First-principles data

Within r²SCAN, averaged at 300 K, over all directions, SiC [Pnma] is found to have a mean hole mass of 1.34 mₑ. When SiC (6H, P63mc) is measured, the hole mass is 1 m_e (single overall value).

Within r²SCAN+rVV10, averaged at 300 K, F1 H1 Mg7 O7 [P-3m1] is found to have a mean hole mass of 3.23 mₑ.

Within r²SCAN+rVV10, without spin-orbit coupling, averaged at 300 K, over all directions, Cr1 F4 Sr1 [I4/mcm] is found to have a mean hole mass of 22.60 mₑ.

Al1 Ca2 Li1 Mg12 Ni4 O20 [P-1] was studied in r²SCAN+U+rVV10, without spin-orbit coupling, averaged at 300 K, over all directions, where its mean hole mass equals 2.21 mₑ.

Within r²SCAN+rVV10, without spin-orbit coupling, averaged at 300 K, over all directions, F5 H2 K3 Mn2 [Immm] is found to have a mean hole mass of 1.76 mₑ.

Within r²SCAN+rVV10, averaged at 300 K, Cd1 Mg9 O20 Zn10 [Pm] is found to have a mean hole mass of 4.14 mₑ.

Au1 O2 Y1 [R-3m] was studied in r²SCAN, averaged at 300 K, over all directions, where its mean hole mass equals 1.04 mₑ.

H2 Mg1 O4 Sn1 [P2$_1$/c] was studied in r²SCAN+rVV10, averaged at 300 K, where its mean hole mass equals 4.92 mₑ.

Within r²SCAN, averaged at 300 K, over all directions, wurtzite magnesium sulfide is found to have a mean hole mass of 1.30 mₑ.

Within r²SCAN, without spin-orbit coupling, averaged at 300 K, over all directions, O4 Tl4 Zr1 [P-1] is found to have a mean hole mass of 1.92 mₑ.

Within r²SCAN+rVV10, without spin-orbit coupling, averaged at 300 K, over all directions, Ac1 Rb1 S2 [R-3m] is found to have a mean hole mass of 2.49 mₑ.

Within r²SCAN+U, without spin-orbit coupling, averaged at 300 K, over all directions, InVI3 [Cmcm] is found to have a mean hole mass of 3.08 mₑ.

Within r²SCAN, without spin-orbit coupling, averaged at 300 K, over all directions, Sr3As2S6 [P21/c] is found to have a mean hole mass of 2.62 mₑ.

Within r²SCAN+rVV10, without spin-orbit coupling, averaged at 300 K, over all directions, Cs2 Ge2 Se5 [P-43m] is found to have a mean hole mass of 11.57 mₑ.

As1 B1 O6 Si1 [P1] was studied in r²SCAN+rVV10, averaged at 300 K, where its mean hole mass equals 4.53 mₑ.

Within r²SCAN+rVV10, without spin-orbit coupling, averaged at 300 K, over all directions, KLaS$_2$ (potassium lanthanum sulfide) [R-3m] is found to have a mean hole mass of 1.81 mₑ.